DFT results

| Crystal | Symmetry | System | Method | Remark | Result |
|---|---|---|---|---|---|
| Fr2NaBiH2F4 | I4/mmm | - | DFT-r2SCAN | - | static εr 10.8 |
| Ga2GeS | R-3m | on the lattice of Sc2GeS | PET-OMat-S (machine-learned potential) | - | lowest zone-center optical phonon frequency (negative if imaginary) 59.11 cm^-1 |
| Ta₃Nb₂Zn | P4/mmm, no. 123 | - | DFT-r2SCAN | - | theoretical density 12.70 g/cm^3; average nearest-neighbor distance ⟨dNN⟩ 2.813 Å; cell parameter a 3.351 Å; unit cell dimension c 9.250 Å; average nearest-neighbor distance at the 14-coordinate Zn site 2.978 Å |
| MgGe₂O₅ | Cmcm, no. 63 | - | HSE06+BSE | - | index of refraction n at a wavelength of 589 nm accounting for electron-hole attraction 1.927 |
| TiNbZn₂ | P4/mmm, no. 123 | uniaxial [100] strain of -2% | DFT-r2SCAN | - | lowest zone-center optical phonon frequency (negative if imaginary) 153.9 cm^-1 |
| MgGaBi | F4̄3m, no. 216 | - | WC | - | lowest zone-center optical phonon frequency (negative if imaginary) 62.88 cm^-1 |
| La₂PdZnAs₂O₂ | P4̄m2, no. 115 | - | DFT-HSE06 | - | calculated band gap 0.00 eV |
| FrCs3Br4 | Cmmm | - | DD-RSH-CAM | - | calculated band gap 7.46 eV |
| ordered SnSe₀.₅S₁.₅ | R3̄m, no. 166 | ε_biax = +1.2% in the (0001) plane | SCAN+rVV10 | - | volume per atom 24.6 Å³ per atom |
| sinoite (disilicon dinitride oxide) | - | uniaxial [001] strain of -1% | DFT-HSE06 | - | calculated band gap 6.63 eV |
| V₄W | R3̄m, no. 166 | - | DFT-PBEsol | without LO-TO splitting | highest-frequency Γ mode without LO–TO splitting 267 cm^-1 |
| Ru₃Pd₃Ge₂Si | Amm2, no. 38 | - | DFT-PBEsol | - | lowest zone-center optical phonon frequency (negative if imaginary) 45.71 cm^-1 |
| La₂Pt | I4/mcm, no. 140 | - | DFT-HSE06 | - | elastic modulus C33 69.47 GPa; elastic modulus C44 9.05 GPa; Hill-averaged Poisson ratio 0.385; longitudinal acoustic velocity (polycrystalline average) 2.914 km/s; polycrystalline transverse sound velocity 1.260 km/s; Debye temperature from elastic constants 136.8 K |
| NbVMo₂Se₈ | Pmm2, no. 25 | - | HSE06+D3(BJ) | - | net spin moment 0.14 μB per atom |
| TiCoAgCu | P4mm, no. 99 | - | DFT-HSE06 | doubtful: it includes the strain energy of another functional's geometry | enthalpy of formation 0.16 eV atom⁻¹ |
| Zn₆Se₅Te | P3m1, no. 156 | - | DFT-r2SCAN | - | theoretical density 5.340 g/cm^3; average nearest-neighbor distance ⟨dNN⟩ 2.468 Å; cell parameter a 4.054 Å; unit cell dimension c 19.98 Å; average nearest-neighbor distance at the 4-coordinate Zn site 2.489 Å |
| TiPdCu | I4mm, no. 107 | - | PET-MAD-S 1.6 (machine-learned potential) | - | elastic modulus C44 67.58 GPa; Hill-averaged Poisson ratio 0.363 |
| YPdZn₄ | R3m, no. 160 | - | DFT-PBEsol | without LO-TO splitting | highest-frequency Γ mode without LO–TO splitting 278 cm^-1 |
| Na₂CaSnBr₆ | R3, no. 146 | - | vdW-DF | - | enthalpy of formation -1.85 eV atom⁻¹ |
| ordered Cs₀.₅K₀.₅HS | Pm, no. 6 | ε_biax = -2% in the (100) plane | evGW@r2SCAN | - | calculated band gap 6.43 eV |
| indium(I) sulfide (In₂S) | Cmcm, no. 63 | - | DFT-HSE06 | without LO-TO splitting | highest-frequency Γ mode without LO–TO splitting 151 cm^-1 |
| RbBiSTe | R3m, no. 160 | - | PET-OMAD-S (machine-learned potential) | - | volume per atom 32.7 Å³ per atom |
| Sb₂AlP₂As | P3̄m1, no. 164 | - | DFT-PBEsol | doubtful: the k-mesh, or the interpolation on it, may be too coarse | electronic density of states near the Fermi level (within about 0.2 eV) 0.380 states/eV per atom |
| Pd₇Pb | I4/mmm, no. 139 | - | GFN1-xTB (tight binding) | - | volume per atom 16.4 Å³ per atom |